{"formula": "amorphous In-Ga-Zn oxide (In:Ga:Zn = 10:1:1)", "case": "In atom (with a share of the trapped electrons; neighbours O at 2.12, 2.19, 2.20, 2.23 and 2.29 Å; nearest metal Zn at 3.06 Å; 2.15 Å from the defect) at an O vacancy (charge 0; the missing O was bonded to 2 In and 1 Ga; nearest metals Ga at 1.8 Å, In at 2.1 Å, In at 2.6 Å, In at 3.1 Å and In at 3.2 Å)", "xc": "HSE06 ΔSCF on r2SCAN geometries", "remark": "not checked against measurements; a learned potential made the glass; it may ionize in a larger cell", "core-electron binding energy shift ΔCEBE of In 3d from the In mean in the defect-free film [eV]": -0.47}
{"formula": "low-density a-InGaZnO4 model with ρ = 5.24 g·cm⁻³", "case": "In atom (neighbours O at 2.02, 2.06, 2.06 and 2.09 Å; nearest metal Ga at 3.29 Å; 2.39 Å from the defect) at an O vacancy (charge +2; the missing O was bonded to 1 In, 1 Ga and 1 Zn; nearest metals Ga at 2.1 Å, In at 2.4 Å, Zn at 2.4 Å, Zn at 2.8 Å and In at 3.2 Å)", "xc": "HSE06 ΔSCF on r2SCAN geometries", "remark": "not checked against measurements; a learned potential made the glass; without the cell's charged background, about 0.2 eV higher per unit of positive charge", "core-electron binding energy shift ΔCEBE of In 3d from the In mean in the defect-free film [eV]": 0.39}
{"formula": "cubic indium oxide", "case": "W_{In}, charge +3, on the In site with 6 O at 2.13 to 2.23 Å, atom: In with 6 O at 2.13 to 2.40 Å, 3.4 Å from the defect", "xc": "r2SCAN ΔSCF", "remark": "such values missed their lab check, which had only other elements", "indium 3d core-electron binding energy minus its value at the same site in the defect-free lattice [eV]": 1.22, "In 3d core-level binding energy shift relative to the average over In sites in the perfect crystal [eV]": 1.18, "initial-state In 3d binding-energy shift with respect to the corresponding site in the pristine crystal [eV]": 1.25, "final-state contribution to the In 3d core-level shift relative to the same site in the perfect crystal [eV]": -0.03}
{"formula": "amorphous In-Ga-Zn-O (In:Ga:Zn = 2:1:1)", "case": "In atom (neighbours O at 2.06, 2.08, 2.11 and 2.32 Å; H at 1.85 Å; nearest metal Ga at 3.14 Å; 1.84 Å from the defect) at an O vacancy holding one H (charge -1; as H on metal; the missing O was bonded to 4 In; nearest metals In at 1.9 Å, In at 2.4 Å, In at 2.7 Å, In at 2.9 Å and In at 3.5 Å)", "xc": "LAK ΔSCF on r2SCAN geometries", "remark": "not checked against measurements; a learned potential made the glass; it may ionize in a larger cell; metals trap two of the electrons, and in HSE06 such forms are almost never as stable as charge +1; without the cell's charged background, about 0.2 eV higher per unit of positive charge", "core-electron binding energy shift ΔCEBE of In 3d from the In mean in the defect-free film [eV]": 0.15}
{"formula": "amorphous In-Zn oxide (In:Zn = 5:1)", "case": "In atom (neighbours O at 2.04, 2.10, 2.11 and 2.34 Å; H at 1.87 Å; nearest metal In at 3.36 Å; 1.87 Å from the defect) at interstitial H (charge -1; as H on metal; nearest metals In at 1.9 Å, In at 2.0 Å, In at 2.7 Å, In at 2.9 Å and In at 3.4 Å)", "xc": "r2SCAN ΔSCF", "remark": "not checked against measurements; a learned potential made the glass; usually not the lowest form at this charge; includes a lasting rearrangement of the glass; without the cell's charged background, about 0.2 eV higher per unit of positive charge", "core-electron binding energy shift ΔCEBE of In 3d from the In mean in the defect-free film [eV]": -0.32}
{"formula": "amorphous In3GaZn2O8 capped with amorphous HfO2", "case": "In atom (bonded to 5 O at 2.06 to 2.16 Å; 2.6 Å from the defect's centre; 3.2 Å into the amorphous In3GaZn2O8 from the interface) at N on O's site with added H (charge +2; 1.6 Å into the amorphous In3GaZn2O8 from the interface) in a stack", "xc": "r2SCAN ΔSCF on HSE06 geometries", "remark": "atoms' shifts narrowly missed their lab check; one small model of the interface; includes a wider rearrangement of the stack; a lower structure may be missing", "In 3d core-electron binding energy shift (ΔCEBE), zeroed at the interior average of the amorphous In3GaZn2O8 film without the defect [eV]": 0.30}
{"formula": "amorphous In-Ga-Zn oxide (In:Ga:Zn = 1:3:2)", "case": "random atom, defect-free", "xc": "LAK ΔSCF on r2SCAN geometries", "remark": "not checked against measurements; a learned potential made the glass", "In 3d core-level binding energy shift relative to the In average in the defect-free film (maximum over 12 sites) [eV]": 0.15, "1σ spread of the In 3d core-level binding-energy shift over 12 sites [eV]": 0.23, "mean shift in In 3d core-electron binding energy (ΔCEBE) across the 6 sites whose first coordination shell is 5 O, measured from the In average in the defect-free film [eV]": -0.13, "mean shift in In 3d core-electron binding energy (ΔCEBE) across the 5 sites whose first coordination shell is 6 O, measured from the In average in the defect-free film [eV]": -0.28, "average O 1s chemical shift from the mean oxygen binding energy in the defect-free film (48 sites) [eV]": 0.00, "O 1s core-level binding energy shift relative to the O average in the defect-free film (minimum over 48 sites) [eV]": -0.88}
{"formula": "amorphous In-Ga-Zn oxide (In:Ga:Zn = 1:3:6)", "case": "In atom (with a share of the trapped electrons; neighbours O at 2.18, 2.25, 2.32 and 2.45 Å; nearest metal Zn at 2.91 Å; 2.85 Å from the defect) at an O vacancy holding one H (charge -1; as H on metal; the missing O was bonded to 1 In, 1 Ga and 2 Zn; nearest metals Ga at 1.9 Å, Zn at 2.0 Å, Zn at 2.3 Å, In at 2.9 Å and Zn at 3.5 Å)", "xc": "HSE06 ΔSCF on r2SCAN geometries", "remark": "not checked against measurements; a learned potential made the glass; it may ionize in a larger cell; metals trap two of the electrons, and in HSE06 such forms are almost never as stable as charge +1; without the cell's charged background, about 0.2 eV higher per unit of positive charge", "core-electron binding energy shift ΔCEBE of In 3d from the In mean in the defect-free film [eV]": -1.17}
{"formula": "amorphous In-Ga-Zn-O (In:Ga:Zn = 3:1:1)", "case": "In atom (neighbours O at 2.02, 2.07, 2.10 and 2.10 Å; nearest metal Ga at 3.13 Å; 2.7 Å from the defect) at an O vacancy (charge +2; the missing O was bonded to 3 In; nearest metals In at 2.6 Å, In at 2.6 Å, In at 2.7 Å, In at 3.1 Å and In at 3.5 Å)", "xc": "LAK ΔSCF on r2SCAN geometries", "remark": "not checked against measurements; a learned potential made the glass; without the cell's charged background, about 0.2 eV higher per unit of positive charge", "core-electron binding energy shift ΔCEBE of In 3d from the In mean in the defect-free film [eV]": 0.72}
{"formula": "amorphous In-Ga-Zn-O (In:Ga:Zn = 3:1:2)", "case": "In atom (with a share of the trapped electrons; neighbours O at 2.11, 2.17 and 2.30 Å; nearest metal In at 2.82 Å; 3.38 Å from the defect) at interstitial H (charge -1; as a hydroxyl; nearest metals Zn at 2.2 Å, In at 2.5 Å, In at 2.7 Å, Ga at 3.3 Å and Ga at 3.3 Å)", "xc": "r2SCAN ΔSCF", "remark": "not checked against measurements; a learned potential made the glass; the structure isn't a minimum in HSE06; it may ionize in a larger cell; metals trap two of the electrons, and in HSE06 such forms are almost never as stable as charge +1; includes a lasting rearrangement of the glass; without the cell's charged background, about 0.2 eV higher per unit of positive charge", "core-electron binding energy shift ΔCEBE of In 3d from the In mean in the defect-free film [eV]": 0.01}
{"formula": "amorphous In-Ga-Zn-O (In:Ga:Zn = 4:1:1)", "case": "In atom (neighbours O at 2.13, 2.14, 2.17, 2.27 and 2.34 Å; H at 1.85 Å; nearest metal In at 3.15 Å; 1.84 Å from the defect) at interstitial H (charge -1; as H on metal; nearest metals In at 1.8 Å, In at 1.9 Å, Zn at 3.1 Å, In at 3.3 Å and Ga at 3.3 Å)", "xc": "LAK ΔSCF on r2SCAN geometries", "remark": "not checked against measurements; a learned potential made the glass; usually not the lowest form at this charge; without the cell's charged background, about 0.2 eV higher per unit of positive charge", "core-electron binding energy shift ΔCEBE of In 3d from the In mean in the defect-free film [eV]": -0.07}
{"formula": "ZB indium phosphide", "case": "Sb_{In}, charge +2, atom: In with 4 P at 2.54 to 2.63 Å, 4.2 Å from the defect", "xc": "PBEsol ΔSCF on r2SCAN geometries", "remark": "such values missed their lab check, which had only other elements; one k-point can split like atoms by about 0.3 eV", "change in indium 3d binding energy from its perfect-crystal value [eV]": 0.52}
{"formula": "amorphous In-Ga-Zn-O (In:Ga:Zn = 4:2:3)", "case": "In atom (with a share of the trapped electrons; neighbours O at 2.10, 2.16, 2.20 and 2.56 Å; nearest metal In at 2.83 Å; 5.02 Å from the defect) at interstitial H (charge -1; as a hydroxyl; nearest metals Ga at 2.4 Å, Zn at 2.6 Å, Zn at 2.8 Å, In at 2.9 Å and Ga at 3.0 Å)", "xc": "HSE06 ΔSCF on r2SCAN geometries", "remark": "not checked against measurements; a learned potential made the glass; metals trap two of the electrons, and in HSE06 such forms are almost never as stable as charge +1; without the cell's charged background, about 0.2 eV higher per unit of positive charge", "core-electron binding energy shift ΔCEBE of In 3d from the In mean in the defect-free film [eV]": -0.23}
{"formula": "amorphous In-Zn-O with In:Zn = 1:3", "case": "In atom (with a share of the trapped electrons; neighbours O at 2.05, 2.12, 2.14 and 2.41 Å; nearest metal Zn at 2.90 Å; 1.98 Å from the defect) at an O vacancy (charge 0; the missing O was bonded to 1 In and 3 Zn; nearest metals Zn at 1.7 Å, Zn at 1.8 Å, In at 2.0 Å, Zn at 2.4 Å and In at 3.3 Å)", "xc": "HSE06 ΔSCF on r2SCAN geometries", "remark": "not checked against measurements; a learned potential made the glass", "core-electron binding energy shift ΔCEBE of In 3d from the In mean in the defect-free film [eV]": -0.07}
{"formula": "amorphous In-Ga oxide (In:Ga = 1:1)", "case": "In atom (neighbours O at 2.08, 2.15, 2.19, 2.21, 2.24 and 2.39 Å; nearest metal In at 3.18 Å; 3.15 Å from the defect) at interstitial H (charge +1; as a hydroxyl; nearest metals Ga at 2.3 Å, Ga at 2.3 Å, Ga at 2.5 Å, Ga at 2.9 Å and In at 3.2 Å)", "xc": "r2SCAN ΔSCF", "remark": "not checked against measurements; a learned potential made the glass; without the cell's charged background, about 0.2 eV higher per unit of positive charge", "core-electron binding energy shift ΔCEBE of In 3d from the In mean in the defect-free film [eV]": 0.00}
{"formula": "amorphous In-Ga-Zn oxide (In:Ga:Zn = 2:1:2)", "case": "In atom (neighbours O at 2.02, 2.10, 2.20, 2.37 and 2.42 Å; nearest metal Zn at 3.15 Å; 2.07 Å from the defect) at an O vacancy (charge +2; the missing O was bonded to 2 In and 1 Zn; nearest metals In at 2.1 Å, In at 2.4 Å, Zn at 2.7 Å, Ga at 3.1 Å and Zn at 3.4 Å)", "xc": "HSE06 ΔSCF on r2SCAN geometries", "remark": "not checked against measurements; a learned potential made the glass; without the cell's charged background, about 0.2 eV higher per unit of positive charge", "core-electron binding energy shift ΔCEBE of In 3d from the In mean in the defect-free film [eV]": 0.80}